Simulation summary

DFT (PBEsol) predicts that Re [P63/mmc] (in shear on (0001) along [2-1-10], other stresses relaxed) (remark: in r2SCAN the structure is unstable, or nearly so, even before it's strained) has a shear force per unit deformed area at 15.8% shear strain of 18.0 GPa and a shear force per unit deformed area at 17.5% shear strain of 17.1 GPa.